Crystal  Space group  System  Functional  Remark  Result
cubic tungsten (W)  Im-3m  interstitial O (O_i) diffusion  r2SCAN+rVV10 on rescaled r2SCAN geometries  the same calculation in r2SCAN missed its lab check on diffusivities  migration energy for three-dimensional diffusion excluding zero-point energy 0.15 eV; E_m for 3D diffusion (incl. r2SCAN ZPE) 0.11 eV
orthorhombic zirconium disilicide (ZrSi2)  Cmcm  interstitial H (H_i) diffusion  r2SCAN+rVV10 on rescaled r2SCAN geometries  not checked against measurements  migration energy for three-dimensional diffusion excluding zero-point energy 0.66 eV; E_m for 3D diffusion (incl. r2SCAN ZPE) 0.64 eV
tetragonal ruthenium(IV) oxide (RuO2)  P42/mnm  interstitial H (H_i) diffusion  r²SCAN  not checked against measurements; run without spin, though r2SCAN would give the crystal moments  migration energy for three-dimensional diffusion excluding zero-point energy 1.29 eV; 3D migration energy barrier E_m with zero-point correction 1.23 eV
cubic silver (Ag)  Fm-3m  interstitial F (F_i) diffusion  r²SCAN  not checked against measurements  migration energy for three-dimensional diffusion excluding zero-point energy 0.31 eV; 3D migration energy barrier E_m with zero-point correction 0.31 eV
orthorhombic titanium monosilicide (TiSi)  Pnma  interstitial O (O_i) diffusion  RPBE on rescaled r2SCAN geometries  not checked against measurements  migration energy for three-dimensional diffusion excluding zero-point energy 1.21 eV; E_m for 3D diffusion (incl. r2SCAN ZPE) 1.19 eV
hexagonal titanium diboride (TiB2)  P6/mmm  interstitial O (O_i) diffusion  r2SCAN+rVV10 on rescaled r2SCAN geometries  not checked against measurements  migration energy for three-dimensional diffusion excluding zero-point energy 1.09 eV; E_m for 3D diffusion (incl. r2SCAN ZPE) 1.06 eV
cubic titanium nitride (TiN)  Fm-3m  interstitial Ar (Ar_i) diffusion, at rest Ar takes a site of N and pushes that atom out  RPBE on rescaled r2SCAN geometries  not checked against measurements; the small cell strains the interstitial, raising its energy; the small cell strains the saddle, raising its energy  migration energy for three-dimensional diffusion excluding zero-point energy 1.61 eV; E_m for 3D diffusion (incl. r2SCAN ZPE) 1.61 eV
TiAl3  I4/mmm  B migration by the interstitial mechanism  r2SCAN+rVV10 on rescaled r2SCAN geometries  not checked against measurements  migration energy for three-dimensional diffusion excluding zero-point energy 2.04 eV; E_m for 3D diffusion (incl. r2SCAN ZPE) 2.02 eV
cubic copper (Cu)  Fm-3m  interstitial C (C_i) diffusion  RPBE on rescaled r2SCAN geometries  the same calculation in r2SCAN missed its lab check on diffusivities  migration energy for three-dimensional diffusion excluding zero-point energy 1.05 eV; E_m for 3D diffusion (incl. r2SCAN ZPE) 1.02 eV
cubic platinum (Pt)  Fm-3m  interstitial H (H_i) diffusion  r²SCAN  this method missed its lab check on activation energies; run without spin, though r2SCAN would give the crystal moments  migration energy for three-dimensional diffusion excluding zero-point energy 0.11 eV; 3D migration energy barrier E_m with zero-point correction 0.09 eV
tetragonal Al3Ru2  I4/mmm  interstitial O (O_i) diffusion  r2SCAN+rVV10 on rescaled r2SCAN geometries  not checked against measurements  migration energy for three-dimensional diffusion excluding zero-point energy 2.48 eV; E_m for 3D diffusion (incl. r2SCAN ZPE) 2.47 eV
orthorhombic iridium monosilicide (IrSi)  Pnma  interstitial N (N_i) diffusion  r²SCAN  not checked against measurements; reaching this path from the most stable site may cost more  migration energy for three-dimensional diffusion excluding zero-point energy 1.59 eV; 3D migration energy barrier E_m with zero-point correction 1.54 eV
RuAl  Pm-3m  He migration by the interstitial mechanism  r²SCAN  not checked against measurements; the barrier differs much at the rougher settings that chose the path  migration energy for three-dimensional diffusion excluding zero-point energy 0.39 eV; 3D migration energy barrier E_m with zero-point correction 0.39 eV
cubic AlIr  Pm-3m  interstitial N (N_i) diffusion  RPBE on rescaled r2SCAN geometries  not checked against measurements; the real crystal is probably full of vacancies, unlike this ideal one  migration energy for three-dimensional diffusion excluding zero-point energy 0.49 eV; E_m for 3D diffusion (incl. r2SCAN ZPE) 0.46 eV
hexagonal tantalum nitride (TaN)  P-6m2  interstitial H (H_i) diffusion  r²SCAN  not checked against measurements  migration energy for three-dimensional diffusion excluding zero-point energy 2.57 eV; 3D migration energy barrier E_m with zero-point correction 2.56 eV
cubic vanadium (V)  Im-3m  interstitial N (N_i) diffusion  RPBE on rescaled r2SCAN geometries  the same calculation in r2SCAN missed its lab check on diffusivities; run without spin, though r2SCAN would give the crystal moments  migration energy for three-dimensional diffusion excluding zero-point energy 1.40 eV; E_m for 3D diffusion (incl. r2SCAN ZPE) 1.36 eV